First-principles data

[PBE+D4] β-SrSi2 [#141]: density of states within about 0.2 eV of the Fermi energy = 0.309 states/eV per atom
[PBE] tetragonal Hf1 O1 Si1(100) surface [#129], 4.9 Å film (remark: doubtful): density of states within about 0.2 eV of the Fermi energy = 0.240 states/eV per atom
[PBE] tetragonal B2 C1 Lu1 Ni2 [#139]: density of states within about 0.2 eV of the Fermi energy = 0.495 states/eV per atom
[r²SCAN] WMo [Cmmm], (010) surface, 4.5 Å film (remark: doubtful): density of states within about 0.2 eV of the Fermi energy = 1.120 states/eV per atom